Calculated properties

Rh4NiPt3Ge4 in P-43m by PBEsol → DOS near E<sub>F</sub> (about ±0.4 eV) 0.405 states/eV per atom, highest zone-center phonon frequency of the computed cell 279.1 1/cm, mixing energy relative to RhPtGe and RhNiGe in the F-43m structure 8.105 meV per atom